At the HSE06 on r2SCAN geometries level, As on Si's site at the perfect screw dislocation in Si (Fd-3m) (Burgers vector 1/2⟨110⟩, line along ⟨110⟩, core structure: glide set, reconstructed with a double period, one defect per 15.4 Å of line) (remark: not checked against measurements) shows a lowest-formation-energy charge state in the dislocation core, E_F at midgap of 1 e, a thermodynamically stable defect charge state in bulk, midgap Fermi level of 1 e and a Fermi level above the bulk VBM at which the defect at the core changes between charge states +1 and 0 of 0.76 eV. According to HSE06 on r2SCAN geometries, interstitial Cu at the Ga core of the 30° Shockley partial in Ga1 Sb1 (F-43m) (Burgers vector 1/6⟨112⟩, line along ⟨110⟩, glide plane (111), core structure: glide set, with its core atoms paired along the line, one defect per 17.3 Å of line) (remark: not checked against measurements; an electronic state is unsure) has a lowest-formation-energy charge state in the dislocation core, E_F at midgap of 1 e, a thermodynamically stable defect charge state in bulk, midgap Fermi level of 1 e and an ε(+1/-1) − E_VBM in the bulk of 0.69 eV. At the DD-PBE0 on r2SCAN geometries level, interstitial Sb in amorphous BN with sp²-hybridized bonding (midgap Fermi level) (remark: not checked against measurements; the glass is a bond-switching model; the guest binds to a flaw of the glass in some cells) shows a minimum-energy charge state q of 0.00 e. At the r²SCAN level, an interstitial metal atom, Pb, in a-SiN:H with hydrogen concentration of 20 at.% (midgap Fermi level) (remark: not checked against measurements; the glass is a bond-switching model; no lower charge was tried; the guest binds to a flaw of the glass in some cells) shows a minimum-energy charge state q of 0.00 e.